Calculated properties

[r2SCAN+rVV10] β-ZrF4(100), ligand transfer F* + Sn(acac)2 → acac* + SnF(acac), which hands acac to a top Zr atom (originally bonded to 6 F), 1.54 nm² cell: O-Zr separation at the saddle point (bond formed in the reaction) = 2.06 Å, Sn-F separation at the saddle point (bond formed in the reaction) = 2.52 Å, r‡(Sn-O), shorter of two cleaved bonds = 2.31 Å, Sn-O distance at the transition state, a bond that the reaction breaks, longer of two = 2.78 Å, fluorine-zirconium distance in the transition-state geometry, for the bond that breaks = 1.96 Å, minimum possible magnitude of the TS imaginary frequency = 38 cm⁻¹